| formula | space group | case | theory | remark | result |
|---|---|---|---|---|---|
| NaCo2(SeO4)2(OH)·H2O | Cm | - | r2SCAN+rVV10 | - | formation energy from the elements -1.13 eV per atom |
| ThNiGe3 | P2/m | (111) surface, spin-restricted | r²SCAN | perhaps lowered by a distortion | surface formation energy 0.95 J/m^2 |
| Zn2NI | Pnma | (021) surface | r2SCAN+rVV10 | - | surface formation energy 0.75 J/m^2 |
| Sm2TlTe | Fm-3m | (111) surface | r²SCAN | - | work function 3.59 eV |
| silicon monotelluride | Cmc21 | - | AMSET without the carriers' screening of phonons (r2SCAN's bands fitted to HSE06's, with spin-orbit coupling) | - | AMSET electron drift mobility at T = 300 K 241 cm²/Vs; AMSET-calculated power factor (PF) at 300 K, maximised over electron concentration 13.9 μW/(cm K²); Seebeck coefficient calculated with AMSET at 300 K and an electron concentration of 10¹⁹ cm⁻³ -231 μV K⁻¹; maximum n-type thermoelectric figure of merit at 300 K for an assumed κL 0.34; AMSET electron mobility along the second-best axis at 300 K 174 cm²/Vs; electron POP scattering rate at 300 K (undoped crystal) 22.6 per ps |
| PaSc3Ru3 | R-3 | - | r²SCAN | - | formation energy from the elements -0.44 eV per atom |
| LiNb2O5 | Cmcm | (023) surface | r²SCAN | - | surface formation energy 0.88 J/m^2 |
| TmCo4B | P6/mmm | - | r²SCAN | - | cell volume per atom 12.0 Å³ per atom |
| zircon-type lutetium orthoarsenate | - | - | Boltzmann equation in r2SCAN | - | Wigner coherence term as a fraction of the total lattice thermal conductivity at 300 K (r2SCAN, Boltzmann transport) 2.95 %; κL,max/κL,min (r2SCAN, 300 K) 1.27; κ_lat along the lowest-conductivity axis (T = 300 K, r²SCAN) 9.76 W/(m K); mean phonon Γ/ω (r2SCAN, 300 K) 1.4 %; lattice thermal conductivity (κxx + κyy + κzz)/3 at 300 K (r2SCAN, BTE) 10.65 W/(m K) |
| Zr3SnO8 | P2 | temperature: 300 | HSE | - | κL along c at 300 K (HSE06, phonon BTE) 10.00 W/(m K) |
| CuZn3GaS5 | P1 | (011) surface | r²SCAN | - | surface formation energy 0.50 J/m^2 |
| Mg2TaN3 | Cmc21 | - | r2SCAN+rVV10 | - | formation energy from the elements -1.30 eV per atom |
| Ba6HfO8 | Fm-3m | - | r²SCAN | - | formation energy from the elements -3.00 eV per atom |
| MgCdZn2Te4 | I-42m | - | r²SCAN | - | r2SCAN phonon thermal conductivity in the a direction at 300 K from Boltzmann transport theory 6.64 W/(m K); κ_lat,b (300 K, BTE, r2SCAN) 6.64 W/(m K); c-axis phonon thermal conductivity κph at T = 300 K (Boltzmann transport equation, r²SCAN meta-GGA) 6.18 W/(m K); mean free path above which phonons carry half of the heat at 300 K (Boltzmann transport, r²SCAN) 171.9 nm; isotopically pure average lattice thermal conductivity at 300 K (r2SCAN, BTE) 6.64 W/(m K); Γ_4ph/Γ_total of heat-carrying phonons at 300 K (r2SCAN, BTE) 17.9 % |
| Mg2SeS | P-4m2 | - | r2SCAN's bands fitted to HSE06's (with spin-orbit coupling) | - | band gap used in the calculation (HSE06 with spin-orbit coupling) 3.70 eV |
| SrMg2Ga2N4 | Cm | - | r²SCAN | - | shear modulus μ 74 GPa; tensile modulus 187 GPa |
| In6TeO12 | R-3 | - | r2SCAN+rVV10 | - | net spin moment 0.00 Bohr magnetons per atom |
| Sc3TiN4 | R-3m | spin-orbit: if heavy | anisotropic Eliashberg theory in r2SCAN | - | superconducting transition temperature from anisotropic Eliashberg theory in r2SCAN, including any correction for spin-orbit coupling 0.4 K |
| Ti3NbC4 | R-3m | - | anisotropic Eliashberg theory in r2SCAN | - | superconducting transition temperature from anisotropic Eliashberg theory in r2SCAN, including any correction for spin-orbit coupling 1.9 K |
| K2ZnSi2O6 | C2221 | - | r²SCAN | - | maximum thickness-mode coupling k_t² for longitudinal bulk acoustic waves 0.7 %; maximum longitudinal piezoelectric coefficient d33 3.3 pC/N; largest e33 over all crystal orientations 0.22 C/m²; maximum e31,f 0.24 C/m²; maximum longitudinal piezoelectric voltage coefficient 49.7 mV m/N; maximum piezoelectric energy-harvesting FOM (e31,f)²/(ε_0ε_r) 0.9 GPa |
| HfZrO | Pmn21 | (111) surface | r²SCAN | - | surface formation energy 1.79 J/m^2 |
| LiY2TlO | P4/mmm | - | r²SCAN | - | shear modulus μ 60 GPa; tensile modulus 144 GPa |
| InGa2AlO6 | Pna21 | - | r²SCAN | - | density 5.80 g/cc; energy above the lowest-energy combination of other phases 32 meV/atom; E_coh per atom 5.17 eV per atom |
| Hf6PtC4 | Cmcm | - | HSE | - | formation energy from the elements -1.03 eV per atom |